Simulation summary

Al4Ru5W (No. 123) by DFT (PBEsol) (remark: without LO-TO splitting) → ω_max(Γ) 347 1/cm
CrInCs2Cl6 (No. 225) by MVS (remark: not the ground state) → me* 1.21 m_e
GeH3Cl (monochlorogermane) (No. 36), -1% biaxial strain in the (001) plane by HSE06+D3 → longest H–neighbour distance in the first coordination sphere 1.515 Å, relative change in the (001) interplanar spacing 0.622 %
In3Cu2Ti3 (No. 189), +0.8% biaxial strain in the (0001) plane by DFT (PBEsol) → volume 17.0 Å³/atom